First-principles data

| formula | space group | method | result |
|---|---|---|---|
| Cs2 O12 Pa3 U1 | R-3m | r2SCAN | Cs 5p orbital occupancy per atom 6.0; cesium 5p band centre (filled states only, Fermi level at zero) -6.79 eV; Pa 6d orbital occupancy per atom 1.6; protactinium 6d band centre (filled states only, Fermi level at zero) -2.74 eV; Pa 5f orbital occupancy per atom 1.5; protactinium 5f band centre (filled states only, Fermi level at zero) -1.51 eV |
| Cr1 Cu1 Te4 | P2/m | r²SCAN+rVV10 | Te 5p orbital occupancy per atom 4.3; tellurium 5p band centre (filled states only, Fermi level at zero) -3.30 eV |
| Ca1 Cr1 O6 Si2 | C2/c | r²SCAN+U | Cr 3d orbital occupancy per atom 4.4; mean energy of the filled chromium 3d states measured from the valence band edge -2.19 eV; Si 3p orbital occupancy per atom 0.9; mean energy of the filled silicon 3p states measured from the valence band edge -8.01 eV; O 2p orbital occupancy per atom 5.1; mean energy of the filled oxygen 2p states measured from the valence band edge -6.29 eV |
| Cl2 F4 Ir1 K1 | P4_2/mcm | r2SCAN | F 2p orbital occupancy per atom 5.5; mean energy of the filled fluorine 2p states measured from the valence band edge -4.02 eV |
| Cu4 Ge3 Pd1 Sr2 | P-4m2 | r2SCAN | Pd 4d orbital occupancy per atom 9.5; palladium 4d band centre (filled states only, Fermi level at zero) -2.76 eV; Cu 3d orbital occupancy per atom 9.7; copper 3d band centre (filled states only, Fermi level at zero) -3.12 eV; Ge 4s orbital occupancy per atom 1.6; germanium 4s band centre (filled states only, Fermi level at zero) -8.52 eV |
| B1 Ni1 Ta1 | Pnma | r2SCAN | Ta 5d orbital occupancy per atom 4.0; tantalum 5d band centre (filled states only, Fermi level at zero) -3.32 eV; Ni 3d orbital occupancy per atom 8.7; nickel 3d band centre (filled states only, Fermi level at zero) -2.83 eV; B 2p orbital occupancy per atom 2.8; boron 2p band centre (filled states only, Fermi level at zero) -3.95 eV |
| Ag1 Ca1 In4 Mg2 | R-3m | r2SCAN | Ag 4d orbital occupancy per atom 9.8; silver 4d band centre (filled states only, Fermi level at zero) -5.10 eV; In 5s orbital occupancy per atom 1.5; indium 5s band centre (filled states only, Fermi level at zero) -5.18 eV; In 5p orbital occupancy per atom 2.6; indium 5p band centre (filled states only, Fermi level at zero) -2.59 eV |
| Ac1 H1 Se1 | P6_3/mmc | r2SCAN | Ac 6d orbital occupancy per atom 1.8; Ac 5f orbital occupancy per atom 0.4; mean energy of the filled actinium 5f states measured from the valence band edge -1.30 eV; H 1s orbital occupancy per atom 1.1; mean energy of the filled hydrogen 1s states measured from the valence band edge -1.29 eV; Se 4p orbital occupancy per atom 4.5 |
| MnGa3 | Pnma | r2SCAN | Mn 3d orbital occupancy per atom 5.8; manganese 3d band centre (filled states only, Fermi level at zero) -2.57 eV; Ga 4s orbital occupancy per atom 1.1; gallium 4s band centre (filled states only, Fermi level at zero) -6.23 eV; Ga 4p orbital occupancy per atom 2.1; gallium 4p band centre (filled states only, Fermi level at zero) -3.98 eV |
| C17H15BrO | P-1 | r²SCAN+rVV10 | Br 4p orbital occupancy per atom 5.0; mean energy of the filled bromine 4p states measured from the valence band edge -2.87 eV |
| C3 Mg2 Ti5 | R-3m | r2SCAN | Ti 3d orbital occupancy per atom 2.8; titanium 3d band centre (filled states only, Fermi level at zero) -2.19 eV; C 2p orbital occupancy per atom 3.4; carbon 2p band centre (filled states only, Fermi level at zero) -3.38 eV |
| Ce2 Na3 Pa1 Se6 | C2/m | r²SCAN+rVV10 | Se 4p orbital occupancy per atom 4.7; selenium 4p band centre (filled states only, Fermi level at zero) -3.85 eV |